Zr3Mn8Zn (space group P3m1) by r2SCAN -> states at the Fermi level per eV per atom of its element (Zr 4d) 0.81, states at the Fermi level per eV per atom of its element (Mn 3d) 0.56, states at the Fermi level per eV per atom of its element (Zn 3d) 0.018